DFT results

Within DFT (LDA), NbO₅Ta [Pmc2₁] (remark: doubtful: it includes the strain energy of another functional's geometry) is found to have an energy of mixing from Ta2O5 and Nb2O5 in the Pbam structure of 1.399 meV/atom. Ta3NbO10 [Pm] was studied in revPBE (remark: doubtful: it includes the strain energy of another functional's geometry), where its energy of mixing from Ta2O5 and Nb2O5 in the Pbam structure equals 0.856 meV/atom. Within DFT-PBEsol, ordered Ta₀.₅Nb₁.₅O₅ [Pm] (remark: doubtful: it includes the strain energy of another functional's geometry) is found to have an energy of mixing from Ta2O5 and Nb2O5 in the Pbam structure of 0.680 meV/atom.